Calculated properties

| formula | symmetry | system | method | remark | result |
|---|---|---|---|---|---|
| Sn4Te3Se | Cmmm, orthorhombic | electrons in the conduction band | r2SCAN with spin–orbit coupling | The undoped crystal's own electrons and holes change the coefficient by 10 μV/K or more up to 10¹⁹ per cm³ at 300 K, up to 10²⁰ at 600 K and up to 10²⁰ at 900 K, and the second set's often at heavier doping and lower temperature too. Those values, of which some even have their sign reversed, hang on the overlap, and on giving electrons and holes the same relaxation time. r2SCAN can close a real gap. HSE06 gives these bands no gap | Seebeck coefficient (1e+18 cm⁻³ doping, 900 K) 52 μV/K; Seebeck coefficient (1e+19 cm⁻³ doping, 900 K) 27 μV/K; Seebeck coefficient (1e+20 cm⁻³ doping, 900 K) -127 μV/K; Seebeck coefficient (1e+21 cm⁻³ doping, 900 K) -132 μV/K |
| Ag3VSe2S2 | Cmm2 | holes | HSE06 with spin–orbit coupling | - | Seebeck coefficient (1e+18 cm⁻³ doping, 900 K) 708 μV/K; Seebeck coefficient (1e+19 cm⁻³ doping, 900 K) 510 μV/K; Seebeck coefficient (1e+20 cm⁻³ doping, 900 K) 318 μV/K; Seebeck coefficient (1e+21 cm⁻³ doping, 900 K) 143 μV/K |
| Na3BiO3 | I-43m, cubic | holes | r2SCAN with spin–orbit coupling | The holes are so heavy that they may hop rather than move in bands, which the calculation assumes | Seebeck coefficient (1e+18 cm⁻³ doping, 900 K) 846 μV/K; Seebeck coefficient (1e+19 cm⁻³ doping, 900 K) 648 μV/K; Seebeck coefficient (1e+20 cm⁻³ doping, 900 K) 449 μV/K; Seebeck coefficient (1e+21 cm⁻³ doping, 900 K) 247 μV/K |
| low-temperature Mg2NiH4 | - | holes | HSE06 with spin–orbit coupling | - | Seebeck coefficient (1e+18 cm⁻³ doping, 900 K) 800 μV/K; Seebeck coefficient (1e+19 cm⁻³ doping, 900 K) 602 μV/K; Seebeck coefficient (1e+20 cm⁻³ doping, 900 K) 404 μV/K; Seebeck coefficient (1e+21 cm⁻³ doping, 900 K) 210 μV/K |
| Mg6Se5S | C2/m, monoclinic | holes | r2SCAN with spin–orbit coupling | - | Seebeck coefficient (1e+18 cm⁻³ doping, 900 K) 736 μV/K; Seebeck coefficient (1e+19 cm⁻³ doping, 900 K) 538 μV/K; Seebeck coefficient (1e+20 cm⁻³ doping, 900 K) 342 μV/K; Seebeck coefficient (1e+21 cm⁻³ doping, 900 K) 161 μV/K |
| Rb3Er(PO4)2 | P-3m1, trigonal | electrons in the conduction band | HSE06 | - | Seebeck coefficient (1e+18 cm⁻³ doping, 900 K) -535 μV/K; Seebeck coefficient (1e+19 cm⁻³ doping, 900 K) -339 μV/K; Seebeck coefficient (1e+20 cm⁻³ doping, 900 K) -157 μV/K |
| CoInTeO6 | P312, trigonal | holes | r2SCAN+U with spin–orbit coupling | - | Seebeck coefficient (1e+18 cm⁻³ doping, 900 K) 856 μV/K; Seebeck coefficient (1e+19 cm⁻³ doping, 900 K) 658 μV/K; Seebeck coefficient (1e+20 cm⁻³ doping, 900 K) 460 μV/K; Seebeck coefficient (1e+21 cm⁻³ doping, 900 K) 263 μV/K |
| Rb2SnI6 | Fm-3m | holes | HSE06 with spin–orbit coupling | - | Seebeck coefficient (1e+18 cm⁻³ doping, 900 K) -129 μV/K; Seebeck coefficient (1e+19 cm⁻³ doping, 900 K) 358 μV/K; Seebeck coefficient (1e+20 cm⁻³ doping, 900 K) 308 μV/K; Seebeck coefficient (1e+21 cm⁻³ doping, 900 K) 137 μV/K |
| Li8N2Te | I41md, tetragonal | holes | r2SCAN with spin–orbit coupling | - | Seebeck coefficient (1e+18 cm⁻³ doping, 900 K) 809 μV/K; Seebeck coefficient (1e+19 cm⁻³ doping, 900 K) 610 μV/K; Seebeck coefficient (1e+20 cm⁻³ doping, 900 K) 413 μV/K; Seebeck coefficient (1e+21 cm⁻³ doping, 900 K) 221 μV/K |
| BeSnN2 | Pna21, orthorhombic | electrons in the conduction band | HSE06 with spin–orbit coupling | - | Seebeck coefficient (1e+18 cm⁻³ doping, 900 K) -465 μV/K; Seebeck coefficient (1e+19 cm⁻³ doping, 900 K) -271 μV/K; Seebeck coefficient (1e+20 cm⁻³ doping, 900 K) -108 μV/K |
| Ag2S | Cmcm | holes | r2SCAN with spin–orbit coupling | - | Seebeck coefficient (1e+18 cm⁻³ doping, 900 K) 774 μV/K; Seebeck coefficient (1e+19 cm⁻³ doping, 900 K) 577 μV/K; Seebeck coefficient (1e+20 cm⁻³ doping, 900 K) 380 μV/K; Seebeck coefficient (1e+21 cm⁻³ doping, 900 K) 192 μV/K |
| GaSbO4 | Cmmm | electrons | r2SCAN with spin–orbit coupling | - | Seebeck coefficient (1e+18 cm⁻³ doping, 900 K) -458 μV/K; Seebeck coefficient (1e+19 cm⁻³ doping, 900 K) -264 μV/K; Seebeck coefficient (1e+20 cm⁻³ doping, 900 K) -102 μV/K |
| orthorhombic HgO | - | holes | HSE06 with spin–orbit coupling | - | Seebeck coefficient (1e+18 cm⁻³ doping, 900 K) 806 μV/K; Seebeck coefficient (1e+19 cm⁻³ doping, 900 K) 608 μV/K; Seebeck coefficient (1e+20 cm⁻³ doping, 900 K) 410 μV/K; Seebeck coefficient (1e+21 cm⁻³ doping, 900 K) 219 μV/K |
| In2O(PO4) | P-1, triclinic | holes | r2SCAN with spin–orbit coupling | - | Seebeck coefficient (1e+18 cm⁻³ doping, 900 K) 799 μV/K; Seebeck coefficient (1e+19 cm⁻³ doping, 900 K) 601 μV/K; Seebeck coefficient (1e+20 cm⁻³ doping, 900 K) 402 μV/K; Seebeck coefficient (1e+21 cm⁻³ doping, 900 K) 203 μV/K |
| NaNb3O8 | Ibam, orthorhombic | electrons in the conduction band | r2SCAN with spin–orbit coupling | - | Seebeck coefficient (1e+18 cm⁻³ doping, 900 K) -721 μV/K; Seebeck coefficient (1e+19 cm⁻³ doping, 900 K) -523 μV/K; Seebeck coefficient (1e+20 cm⁻³ doping, 900 K) -326 μV/K; Seebeck coefficient (1e+21 cm⁻³ doping, 900 K) -135 μV/K |
| Be2TeSe | I-42d | electrons | r2SCAN with spin–orbit coupling | - | Seebeck coefficient (1e+18 cm⁻³ doping, 900 K) -621 μV/K; Seebeck coefficient (1e+19 cm⁻³ doping, 900 K) -424 μV/K; Seebeck coefficient (1e+20 cm⁻³ doping, 900 K) -232 μV/K; Seebeck coefficient (1e+21 cm⁻³ doping, 900 K) -81 μV/K |
| Sr6YRh(BO3)6 | R-3, rhombohedral | holes | r2SCAN with spin–orbit coupling | The holes are so heavy that they may hop rather than move in bands, which the calculation assumes | Seebeck coefficient (1e+18 cm⁻³ doping, 900 K) 776 μV/K; Seebeck coefficient (1e+19 cm⁻³ doping, 900 K) 577 μV/K; Seebeck coefficient (1e+20 cm⁻³ doping, 900 K) 378 μV/K; Seebeck coefficient (1e+21 cm⁻³ doping, 900 K) 174 μV/K |
| CuP4N7 | Pmn21, orthorhombic | electrons in the conduction band | r2SCAN with spin–orbit coupling | - | Seebeck coefficient (1e+18 cm⁻³ doping, 900 K) -787 μV/K; Seebeck coefficient (1e+19 cm⁻³ doping, 900 K) -589 μV/K; Seebeck coefficient (1e+20 cm⁻³ doping, 900 K) -391 μV/K; Seebeck coefficient (1e+21 cm⁻³ doping, 900 K) -192 μV/K |
| BaYSe2F | P4/mmm | electrons | r2SCAN with spin–orbit coupling | - | Seebeck coefficient (1e+18 cm⁻³ doping, 900 K) -547 μV/K; Seebeck coefficient (1e+19 cm⁻³ doping, 900 K) -351 μV/K; Seebeck coefficient (1e+20 cm⁻³ doping, 900 K) -172 μV/K |
| AuRhS2 | R-3m, rhombohedral | holes | HSE06 with spin–orbit coupling | - | Seebeck coefficient (1e+18 cm⁻³ doping, 900 K) 739 μV/K; Seebeck coefficient (1e+19 cm⁻³ doping, 900 K) 542 μV/K; Seebeck coefficient (1e+20 cm⁻³ doping, 900 K) 345 μV/K; Seebeck coefficient (1e+21 cm⁻³ doping, 900 K) 160 μV/K |
| YPS | Pnma, orthorhombic | holes | HSE06 with spin–orbit coupling | - | Seebeck coefficient (1e+18 cm⁻³ doping, 900 K) -144 μV/K; Seebeck coefficient (1e+19 cm⁻³ doping, 900 K) 484 μV/K; Seebeck coefficient (1e+20 cm⁻³ doping, 900 K) 333 μV/K; Seebeck coefficient (1e+21 cm⁻³ doping, 900 K) 152 μV/K |
| Sr2In2O5 | C2/m, monoclinic | holes | HSE06 with spin–orbit coupling | - | Seebeck coefficient (1e+18 cm⁻³ doping, 900 K) 781 μV/K; Seebeck coefficient (1e+19 cm⁻³ doping, 900 K) 583 μV/K; Seebeck coefficient (1e+20 cm⁻³ doping, 900 K) 385 μV/K; Seebeck coefficient (1e+21 cm⁻³ doping, 900 K) 192 μV/K |
| Sr5Te4S | I4/mmm, tetragonal | holes | HSE06 with spin–orbit coupling | - | Seebeck coefficient (1e+18 cm⁻³ doping, 900 K) 577 μV/K; Seebeck coefficient (1e+19 cm⁻³ doping, 900 K) 381 μV/K; Seebeck coefficient (1e+20 cm⁻³ doping, 900 K) 200 μV/K; Seebeck coefficient (1e+21 cm⁻³ doping, 900 K) 75 μV/K |
| MgSnF4 | P-1, triclinic | holes | r2SCAN with spin–orbit coupling | - | Seebeck coefficient (1e+18 cm⁻³ doping, 900 K) 733 μV/K; Seebeck coefficient (1e+19 cm⁻³ doping, 900 K) 534 μV/K; Seebeck coefficient (1e+20 cm⁻³ doping, 900 K) 336 μV/K; Seebeck coefficient (1e+21 cm⁻³ doping, 900 K) 143 μV/K |
| CaPtO3 | Cmcm, orthorhombic | electrons in the conduction band | r2SCAN with spin–orbit coupling | - | Seebeck coefficient (1e+18 cm⁻³ doping, 900 K) -807 μV/K; Seebeck coefficient (1e+19 cm⁻³ doping, 900 K) -610 μV/K; Seebeck coefficient (1e+20 cm⁻³ doping, 900 K) -412 μV/K; Seebeck coefficient (1e+21 cm⁻³ doping, 900 K) -218 μV/K |
| Zn2TeSe | P3m1, trigonal | electrons in the conduction band | HSE06 with spin–orbit coupling | - | Seebeck coefficient (1e+18 cm⁻³ doping, 900 K) -396 μV/K; Seebeck coefficient (1e+19 cm⁻³ doping, 900 K) -208 μV/K; Seebeck coefficient (1e+20 cm⁻³ doping, 900 K) -74 μV/K |
| Li4NCl | R-3m, rhombohedral | holes | HSE06 with spin–orbit coupling | - | Seebeck coefficient (1e+18 cm⁻³ doping, 900 K) 755 μV/K; Seebeck coefficient (1e+19 cm⁻³ doping, 900 K) 557 μV/K; Seebeck coefficient (1e+20 cm⁻³ doping, 900 K) 358 μV/K; Seebeck coefficient (1e+21 cm⁻³ doping, 900 K) 162 μV/K |
| BaMg2Si2O7 | C2/c, monoclinic | holes | HSE06 with spin–orbit coupling | The holes are so heavy that they may hop rather than move in bands, which the calculation assumes | Seebeck coefficient (1e+18 cm⁻³ doping, 900 K) 836 μV/K; Seebeck coefficient (1e+19 cm⁻³ doping, 900 K) 638 μV/K; Seebeck coefficient (1e+20 cm⁻³ doping, 900 K) 439 μV/K; Seebeck coefficient (1e+21 cm⁻³ doping, 900 K) 243 μV/K |
| KPF6 | R-3, rhombohedral | holes | HSE06 with spin–orbit coupling | The holes are so heavy that they may hop rather than move in bands, which the calculation assumes | Seebeck coefficient (1e+18 cm⁻³ doping, 900 K) 882 μV/K; Seebeck coefficient (1e+19 cm⁻³ doping, 900 K) 684 μV/K; Seebeck coefficient (1e+20 cm⁻³ doping, 900 K) 486 μV/K; Seebeck coefficient (1e+21 cm⁻³ doping, 900 K) 289 μV/K |
| LaOSe | Cmce | electrons | HSE06 with spin–orbit coupling | - | Seebeck coefficient (1e+18 cm⁻³ doping, 900 K) -773 μV/K; Seebeck coefficient (1e+19 cm⁻³ doping, 900 K) -580 μV/K; Seebeck coefficient (1e+20 cm⁻³ doping, 900 K) -381 μV/K; Seebeck coefficient (1e+21 cm⁻³ doping, 900 K) -178 μV/K |
| alpha-TiNBr | Pmmn, orthorhombic | electrons in the conduction band | r2SCAN with spin–orbit coupling | The undoped crystal's own electrons and holes change the coefficient by 10 μV/K or more up to 10¹⁸ per cm³ at 900 K, and the second set's often at heavier doping and lower temperature too. Those values hang on the gap, and on giving electrons and holes the same relaxation time. r2SCAN usually makes a gap too narrow. HSE06 gives these bands a gap of 1.61 eV | Seebeck coefficient (1e+18 cm⁻³ doping, 900 K) -428 μV/K; Seebeck coefficient (1e+19 cm⁻³ doping, 900 K) -375 μV/K; Seebeck coefficient (1e+20 cm⁻³ doping, 900 K) -182 μV/K; Seebeck coefficient (1e+21 cm⁻³ doping, 900 K) -39 μV/K |
| Ba2SrUO6 | P21/c, monoclinic | holes | HSE06 with spin–orbit coupling | - | Seebeck coefficient (1e+18 cm⁻³ doping, 900 K) 838 μV/K; Seebeck coefficient (1e+19 cm⁻³ doping, 900 K) 640 μV/K; Seebeck coefficient (1e+20 cm⁻³ doping, 900 K) 442 μV/K; Seebeck coefficient (1e+21 cm⁻³ doping, 900 K) 242 μV/K |